DFT results

- MgO (Fm$\bar{3}$m): DD-r²SCANH calculated E$_{g}$ 8.7 eV; vs experiment: band gap = 7.8 eV (rock-salt, approximate)
- Ho$_{2}$LuRu$_{2}$Si$_{3}$ (Cmcm): DFT-r2SCAN (remark: 4f levels left out) calculated E$_{g}$ 0.0 eV